DFT results

1. trigonal HfP4Zr3 (P3m1, trigonal), neutral V_P (site 4 of 4), 32-atom host supercell, chemical potentials taken from the elemental phases: r2SCAN-L (remark: doubtful: it includes the strain energy of another functional's geometry) formation energy 4.02 eV
2. rhombohedral AgCoNbNi3 (R3m, rhombohedral): GGA-PBEsol volume 12.2 Å³/atom